Calculated properties

r2SCAN on HSE06 geometries run on corundum (aluminum(III) oxide), point defect Alᵢ, charge -2, spin 1/2, about C3 symmetry, nucleus: O with 4 Al at 1.83 to 2.00 Å, 2.75 Å from the atom with the most spin, mean of 3 alike (remark: the state is in doubt) finished: ¹⁷O quadrupole coupling constant = 3.09 MHz, N↑ − N↓ in the atom's Voronoi cell = 0.003 electrons
PBEsol on HSE06 geometries run on rutile TiO2 in P42/mnm, Fe on Ti's site, charge +2, spin 2, about Cs symmetry, nucleus: O with 3 Ti at 1.91 to 2.01 Å, 4.09 Å from the atom with the most spin, mean of 2 alike (remark: the sign means little, as η is near 1) finished: ¹⁷O quadrupole coupling constant = 0.80 MHz
r2SCAN on HSE06 geometries run on alpha-quartz SiO2 in P3221, vanadium (V, which isn't a vacancy) on Si's site, charge 0, spin 1/2, about C2 symmetry, nucleus: O with 2 Si at 1.61 to 1.62 Å, 3.55 Å from the atom with the most spin, mean of 2 alike finished: ¹⁷O quadrupole coupling constant = -5.22 MHz, N↑ − N↓ in the atom's Voronoi cell = 0.000 electrons
r2SCAN on HSE06 geometries run on monoclinic HfO2 in P21/c, interstitial Ti, charge +1, spin 1/2, about Ci symmetry, nucleus: O with 1 Ti at 2.05 Å and 3 Hf at 2.08 to 2.19 Å, 2.05 Å from the atom with the most spin, mean of 2 alike finished: ¹⁷O quadrupole coupling constant = 0.62 MHz, N↑ − N↓ in the atom's Voronoi cell = 0.019 electrons
r2SCAN on HSE06 geometries run on indium gallium zinc oxide (InGaZnO₄) in P2/m, (Si_Ga + Zn_Ga) complex, Ga and Zn ordered in rows, charge +1, spin 1/2, about C1 symmetry, nucleus: O with 2 Ga at 1.91 to 2.14 Å and 2 Zn at 1.98 to 2.01 Å, 2.64 Å from the atom with the most spin finished: ¹⁷O quadrupole coupling constant = -2.37 MHz, N↑ − N↓ in the atom's Voronoi cell = 0.065 electrons
r2SCAN on HSE06 geometries run on wurtzite zinc monoxide in P6₃mc, (Sn_Zn + Va_Zn) complex, charge +2, spin 1, about Cs symmetry, nucleus: O with 3 Zn at 2.00 to 2.02 Å, with the most spin, mean of 2 alike finished: ¹⁷O quadrupole coupling constant = -7.60 MHz, N↑ − N↓ in the atom's Voronoi cell = 0.606 electrons
r2SCAN on HSE06 geometries run on baddeleyite (zirconium(IV) oxide), point defect Fe_Zr, charge -1, spin 5/2, about C1 symmetry, nucleus: O with 3 Zr at 2.12 to 2.20 Å and 1 Fe at 2.34 Å, 2.34 Å from the atom with the most spin finished: ¹⁷O quadrupole coupling constant = -1.20 MHz, N↑ − N↓ in the atom's Voronoi cell = 0.047 electrons